Calculated properties

SevenNet-0 (machine-learned potential) predicts that tetragonal Li$_{3}$PuO$_{4}$ (I4/mmm) has a formation energy of -2.5 eV/atom. r2SCAN gives Ba3SrTa2O9 (P63/m) (+2.4% biaxial strain in the (0001) plane) a calculated bandgap of 4.4 eV.